Computed values

Ba<sub>5</sub>Al<sub>5</sub>Pb intermetallic (P-6m2) by r2SCAN meta-GGA => calculated band gap 0.00 eV
FrRbO2 (C2/c) by HSE06 hybrid DFT => calculated band gap 3.02 eV